At the r2SCAN meta-GGA level, Th2NiC2 [I4/mmm] shows a density of 10.39 g/cm³, an energy above competing phases of -56 meV/atom, a cohesive energy of 6.82 eV/atom and a states at Fermi level of 0.26 per eV per atom.
According to r2SCAN meta-GGA, YScAl2C2O2 [R-3m] has a density of 4.07 g/cm³, an energy above competing phases of 76 meV/atom and a cohesive energy of 6.36 eV/atom.
According to r2SCAN meta-GGA, Mg2VN3 [Cmc21] has a density of 3.27 g/cm³, an energy above competing phases of -120 meV/atom and a cohesive energy of 4.90 eV/atom.
According to r2SCAN meta-GGA, LiInAlP2 [R-3m] has a density of 3.36 g/cm³ and a cohesive energy of 3.43 eV/atom.
According to r2SCAN+rVV10, KCu4P2 [R-3m] has a density of 5.19 g/cm³, an energy above competing phases of -10 meV/atom, a cohesive energy of 3.76 eV/atom and a states at Fermi level of 0.23 per eV per atom.
At the r2SCAN meta-GGA level, Ti2BeAl2 [I4/mmm] shows a density of 3.57 g/cm³, an energy above competing phases of 220 meV/atom, a cohesive energy of 4.24 eV/atom and a states at Fermi level of 0.82 per eV per atom.
At the r2SCAN+rVV10 level, AuSbTe [P3m1] shows a density of 9.79 g/cm³, an energy above competing phases of 35 meV/atom, a cohesive energy of 3.12 eV/atom and a states at Fermi level of 0.37 per eV per atom.
At the r2SCAN+rVV10 level, Nb2TeI3 [C2/m] shows a density of 6.35 g/cm³ and a cohesive energy of 4.00 eV/atom.
According to r2SCAN+rVV10, LiPF6 [P21/c] has a density of 2.87 g/cm³, an energy above competing phases of 35 meV/atom and a cohesive energy of 4.28 eV/atom. Experiment gives LiPF6 (R-3) a density of 2.84 g/cm³.
At the r2SCAN meta-GGA level, TlScO2 [Pmmn] shows a density of 7.32 g/cm³, an energy above competing phases of 72 meV/atom and a cohesive energy of 5.54 eV/atom.
According to r2SCAN meta-GGA, lanthanum oxysulphate (La2O2(SO4)) [C2/c] has a density of 5.44 g/cm³, an energy above competing phases of -121 meV/atom and a cohesive energy of 6.05 eV/atom. Experiment gives it a density of 5.58 g/cm³ (X-ray density).
According to r2SCAN+rVV10, BaTa2S4 [Pbcm] (no spin) has a density of 6.80 g/cm³ and a cohesive energy of 6.08 eV/atom.
According to r2SCAN meta-GGA, Cr3TiN4 [Pm-3m] has a density of 5.96 g/cm³, an energy above competing phases of 30 meV/atom, a cohesive energy of 5.39 eV/atom and a states at Fermi level of 0.22 per eV per atom.
At the r2SCAN meta-GGA level, K2B12H3I9 [R3] shows a density of 3.21 g/cm³, an energy above competing phases of -14 meV/atom and a cohesive energy of 4.10 eV/atom.
At the DFT (PBEsol) level, LaNiO3 [R-3c] shows a density of 7.46 g/cm³ and a states at Fermi level of 0.38 per eV per atom. Experiment gives it a density of 7.219 g/cm³ (rhombohedral).
According to r2SCAN+rVV10, HeAs2Se3 [Pmn21] has a density of 4.23 g/cm³, an energy above competing phases of 35 meV/atom and a cohesive energy of 2.45 eV/atom.